Task: estimate the r2SCAN+rVV10 result for the reaction O-WF5* + Si2H6 → O-WHF4* + SiH2(SiH3)F (ligand swap with a co-reactant; following O-H* + WF6 → O-WF5* + HF; the grafted W is bonded to one O of the surface) on α-cristobalite SiO$_2$(101) with 4.9 single Si-OH groups per nm² (periodic surface cell, 1.63 nm²) (remark: not checked against measurements).
Answer: energy barrier measured from the adsorbed state 1.03 eV, saddle-point energy relative to the separated reactants 0.65 eV, reverse barrier height with respect to the products in their adsorbed state 0.56 eV and overall barrier height, largest energy difference between any state and a later, higher one, counting desorption 1.03 eV

Task: estimate the rev-vdW-DF2//r2SCAN+rVV10 result for the etch step (*Si)2(*SiF)SiF + NH3(g) → (*Si)2(*SiF)Si(NH2) + HF(g) (NH3 replacing F) on F/Si(100)-(2×1) with F-Si-Si-F dimers (supercell cross-section 1.18 nm²) (remark: r2SCAN+rVV10 missed its lab check on barriers).
Answer: activation energy E$_a$ with respect to the adsorbed reactant state 0.56 eV, relative TS energy (separated reactants = 0) 0.02 eV, E$_a$,rev (from an intermediate) 0.41 eV and overall activation barrier including desorption (largest uphill energy difference from any state to a later one) 1.03 eV